Crystal	Symmetry	Method	Result
CaScGa	Pnma	r²SCAN shifted to the HSE06 gap	refractive index at long wavelengths 5.50; electronic permittivity 30.2; refractive index at 589 nm 2.82; birefringence at long wavelengths 0.092; birefringence at 589 nm 0.321; onset of direct absorption at 1 per μm 0.54 eV
In7 Ir2 La1	No. 139	r2SCAN	nearest neighbours (Ir–In) 2.70 Å; nearest neighbours (La–In) 3.27 Å
Cs1 Fe2 O16 P5	No. 7	r²SCAN+U	energy of formation -2.4 eV/atom
Er1 Rh3 Si2	No. 74	r2SCAN	nearest neighbours (Rh–Si) 2.39 Å; nearest neighbours (Er–Rh) 3.03 Å
F4 Ge1 Zn1	No. 2	r²SCAN+rVV10	electron mass within layers 0.78 m_e; electron density of states mass 0.79 m_e; effective density of conduction states at 300 K 1.8e+19 per cm³; distance to the next conduction band 0.88 eV; hole mass 2.9 m_e; hole mass within layers 2.3 m_e
La1 S8 Ti4	No. 166	r2SCAN	computed band gap 0.0 eV
C21H19N3O4	No. 1	HSE06	computed least direct gap 4.03 eV; computed band gap with spin-orbit coupling 4.01 eV
La1 Si3	No. 63	r2SCAN	absorption of a small sphere in water (400 to 700 nm) 15 μm²/μm³; absorption of a small sphere in water (700 to 1350 nm) 4.1 μm²/μm³
Ni5Te4	I4/m	r2SCAN	volume 18 Å³/atom
NaDyTe2	R-3m	r²SCAN+rVV10 shifted to the HSE06 gap	refractive index at 589 nm (across c) 3.00; refractive index at 589 nm (along c) 2.70
Ag8 Ga4 Y1	No. 139	r2SCAN	states at the Fermi level 0.31 per eV per atom
Al2 C4 Cl7 O4 Rh1	No. 2	r²SCAN+rVV10	energy above hull 217 meV/atom; cohesive energy 4.80 eV/atom; density 2.19 g/cm³